Q: What does DD-PBE0 on HSE06 geometries give for a pair made of a C-for-N substitution and a Ti-for-Al substitution in 2H-AlN (charge -1, spin 1/2, about Cs symmetry, nucleus: Al with 3 N at 1.91 to 1.92 Å and 1 C at 1.92 Å, 3.0 Å from the atom with the most spin)?
A: The e²qQ/h of ²⁷Al is -5.39 MHz and the spin density integrated over the atom's Voronoi cell is -0.001 electrons.

Task: estimate the DFT-HSE06 result for C on Al's site next to Si on Al's site in α-Al2O3 (space group R-3c) (charge +1, spin 1/2, about C3 symmetry, nucleus: Al with 6 O at 1.82 to 2.17 Å, 3.0 Å from the atom with the most spin, mean of 3 alike).
Answer: e²qQ/h of ²⁷Al 5.09 MHz, ηQ 0.58, spin density integrated over the atom's Voronoi cell 0.003 electrons, s-orbital spin population in the atom's PAW sphere 0.001 electrons, site-projected net spin of p character (PAW sphere) 0.001 electrons and d-projected spin magnetization within the atom's PAW sphere 0.001 electrons